At the r²SCAN level, Pd₁₂Cu₆Te (space group R3̄) shows a Pd 4d electron count per atom (filled states) of 9.4, a mean energy of the filled palladium 4d states measured from the Fermi level of -2.60 eV, a Cu 3d electron count per atom (filled states) of 9.8, a mean energy of the filled copper 3d states measured from the Fermi level of -2.09 eV, a Te 5s electron count per atom (filled states) of 1.7 and a mean energy of the filled tellurium 5s states measured from the Fermi level of -12.74 eV.
At the r²SCAN level, Rb₂LaNpO₆ (space group Fm3̄m) shows a Np 6d electron count per atom (filled states) of 1.8, a Np 6d-band center vs. VBM (occupied states) of -2.87 eV, a Np 5f electron count per atom (filled states) of 3.5, a Np 5f-band center vs. VBM (occupied states) of -1.90 eV, an O 2p electron count per atom (filled states) of 4.6 and an O 2p-band center vs. VBM (occupied states) of -1.69 eV.
At the r²SCAN level, Sr₃In₃Sn₈ (space group Immm) shows a Sn 5p electron count per atom (filled states) of 2.7 and a mean energy of the filled tin 5p states measured from the Fermi level of -2.96 eV.
According to r²SCAN, Hf₂In₅ (space group P4/mbm) has a Hf 5d electron count per atom (filled states) of 3.2, a mean energy of the filled hafnium 5d states measured from the Fermi level of -1.87 eV, an In 5s electron count per atom (filled states) of 1.1, a mean energy of the filled indium 5s states measured from the Fermi level of -5.77 eV, an In 5p electron count per atom (filled states) of 2.0 and a mean energy of the filled indium 5p states measured from the Fermi level of -3.06 eV.
At the r²SCAN level, Ni₂PdZn₈ (space group Cmmm) shows a Ni 3d electron count per atom (filled states) of 9.1, a mean energy of the filled nickel 3d states measured from the Fermi level of -1.80 eV, a Pd 4d electron count per atom (filled states) of 9.6, a mean energy of the filled palladium 4d states measured from the Fermi level of -3.55 eV, a Zn 3d electron count per atom (filled states) of 10 and a mean energy of the filled zinc 3d states measured from the Fermi level of -7.54 eV.
At the r²SCAN level, LaMg2Au2Ge2 (space group R-3m) shows a Ge 4s electron count per atom (filled states) of 1.5, a mean energy of the filled germanium 4s states measured from the Fermi level of -8.88 eV, a Ge 4p electron count per atom (filled states) of 3.5 and a mean energy of the filled germanium 4p states measured from the Fermi level of -3.06 eV.
According to r²SCAN, IrPSe (space group Pca2₁) has an Ir 5d electron count per atom (filled states) of 7.9, an Ir 5d-band center vs. VBM (occupied states) of -2.69 eV, a P 3p electron count per atom (filled states) of 3.3, a P 3p-band center vs. VBM (occupied states) of -3.92 eV, a Se 4p electron count per atom (filled states) of 4.3 and a Se 4p-band center vs. VBM (occupied states) of -3.92 eV.
According to r²SCAN, Hf₃Fe₄Ge₂Si₂ (space group Immm) has a Ge 4p electron count per atom (filled states) of 3.1, a mean energy of the filled germanium 4p states measured from the Fermi level of -3.67 eV, a Si 3p electron count per atom (filled states) of 3.2 and a mean energy of the filled silicon 3p states measured from the Fermi level of -3.99 eV.
At the r2SCAN+rVV10 level, Rb₂AgHgBr₅ (space group Cmc2₁) shows a Br 4p electron count per atom (filled states) of 5.6 and a Br 4p-band center vs. VBM (occupied states) of -1.82 eV.
According to r²SCAN, Ce₃ONS₂ (space group C2/m) has a Ce 5d electron count per atom (filled states) of 1.4, a mean energy of the filled cerium 5d states measured from the Fermi level of -4.17 eV, a Ce 4f electron count per atom (filled states) of 1.2, a mean energy of the filled cerium 4f states measured from the Fermi level of -0.67 eV, an O 2p electron count per atom (filled states) of 4.7 and a mean energy of the filled oxygen 2p states measured from the Fermi level of -4.89 eV.
At the r²SCAN level, Ba₂Sr₅Mg (space group Pbam) shows a Ba 5p electron count per atom (filled states) of 6.0 and a mean energy of the filled barium 5p states measured from the Fermi level of -14.49 eV.
According to r2SCAN+rVV10, Sb₃Te (space group Pmm2) has a Te 5p electron count per atom (filled states) of 4.1 and a mean energy of the filled tellurium 5p states measured from the Fermi level of -3.65 eV.
At the r²SCAN level, ordered Ba₀.₅Sr₀.₅Sn₀.₅Ge₀.₅ (space group Amm2) shows a Ge 4s electron count per atom (filled states) of 1.6, a mean energy of the filled germanium 4s states measured from the Fermi level of -8.15 eV, a Ge 4p electron count per atom (filled states) of 3.6 and a mean energy of the filled germanium 4p states measured from the Fermi level of -2.01 eV.
At the r²SCAN level, Mg₈Ga₂Sn (space group C2/m) shows a Ga 4s electron count per atom (filled states) of 1.6, a mean energy of the filled gallium 4s states measured from the Fermi level of -6.68 eV, a Ga 4p electron count per atom (filled states) of 3.9, a mean energy of the filled gallium 4p states measured from the Fermi level of -2.60 eV, a Sn 5s electron count per atom (filled states) of 1.8 and a mean energy of the filled tin 5s states measured from the Fermi level of -7.77 eV.
According to r²SCAN, Y2Pt9Ge (space group P4/mmm) has an Y 4d electron count per atom (filled states) of 2.2, a mean energy of the filled yttrium 4d states measured from the Fermi level of -3.44 eV, a Pt 5d electron count per atom (filled states) of 9.0, a mean energy of the filled platinum 5d states measured from the Fermi level of -3.21 eV, a Ge 4s electron count per atom (filled states) of 1.6 and a mean energy of the filled germanium 4s states measured from the Fermi level of -8.94 eV.
At the r²SCAN level, Sc₂AgGa₃ (space group Fmmm) shows a Ga 4p electron count per atom (filled states) of 2.5 and a mean energy of the filled gallium 4p states measured from the Fermi level of -3.13 eV.
According to r²SCAN, CaYRhGe₂ (space group C2/m) has an Y 4d electron count per atom (filled states) of 2.0, a mean energy of the filled yttrium 4d states measured from the Fermi level of -2.29 eV, a Rh 4d electron count per atom (filled states) of 8.5, a mean energy of the filled rhodium 4d states measured from the Fermi level of -2.56 eV, a Ge 4s electron count per atom (filled states) of 1.5 and a mean energy of the filled germanium 4s states measured from the Fermi level of -8.74 eV.
According to r2SCAN+U, Na₂CaMnAl₂(PO₄)₂(OH)₂F₄ (space group P1̄) has a Mn 3d electron count per atom (filled states) of 5.1, a Mn 3d-band center vs. VBM (occupied states) of -1.94 eV, an Al 3p electron count per atom (filled states) of 0.7, an Al 3p-band center vs. VBM (occupied states) of -5.80 eV, a H 1s electron count per atom (filled states) of 0.3 and a H 1s-band center vs. VBM (occupied states) of -6.77 eV.
According to r2SCAN+rVV10, Na₃Ac₂UTe₆ (space group C2/m) has an Ac 6d electron count per atom (filled states) of 1.9, an Ac 5f electron count per atom (filled states) of 0.4, an Ac 5f-band center vs. VBM (occupied states) of -3.18 eV, a U 6d electron count per atom (filled states) of 1.9, a U 5f electron count per atom (filled states) of 3.2 and a U 5f-band center vs. VBM (occupied states) of -0.17 eV.
At the r²SCAN level, Pd₅Zn₂In (space group I4/mmm) shows a Pd 4d electron count per atom (filled states) of 9.5, a mean energy of the filled palladium 4d states measured from the Fermi level of -2.93 eV, a Zn 3d electron count per atom (filled states) of 10, a mean energy of the filled zinc 3d states measured from the Fermi level of -7.39 eV, an In 5s electron count per atom (filled states) of 1.2 and a mean energy of the filled indium 5s states measured from the Fermi level of -6.08 eV.
At the r²SCAN level, Ag₃Au₆Ga (space group P2₁/m) shows an Ag 4d electron count per atom (filled states) of 9.9, a mean energy of the filled silver 4d states measured from the Fermi level of -4.58 eV, an Au 5d electron count per atom (filled states) of 9.7, a mean energy of the filled gold 5d states measured from the Fermi level of -4.54 eV, a Ga 4s electron count per atom (filled states) of 1.4 and a mean energy of the filled gallium 4s states measured from the Fermi level of -6.73 eV.
At the r2SCAN+rVV10 level, InTe (space group P6₃/mmc) shows an In 5s electron count per atom (filled states) of 1.5, a mean energy of the filled indium 5s states measured from the Fermi level of -4.67 eV, an In 5p electron count per atom (filled states) of 1.5, a Te 5s electron count per atom (filled states) of 1.7, a mean energy of the filled tellurium 5s states measured from the Fermi level of -11.59 eV and a Te 5p electron count per atom (filled states) of 4.2.
According to r²SCAN, Sr2ZnGe2OS6 (space group P-421m) has a Zn 3d electron count per atom (filled states) of 10, a Zn 3d-band center vs. VBM (occupied states) of -5.64 eV, a Ge 4s electron count per atom (filled states) of 1.0, a Ge 4s-band center vs. VBM (occupied states) of -9.39 eV, a Ge 4p electron count per atom (filled states) of 1.8 and a Ge 4p-band center vs. VBM (occupied states) of -5.52 eV.
At the r²SCAN level, Sc₂Ti₂C₃ (space group C2/m) shows a Sc 3d electron count per atom (filled states) of 1.8, a Ti 3d electron count per atom (filled states) of 2.7, a mean energy of the filled titanium 3d states measured from the Fermi level of -2.33 eV, a C 2p electron count per atom (filled states) of 3.4 and a mean energy of the filled carbon 2p states measured from the Fermi level of -2.45 eV.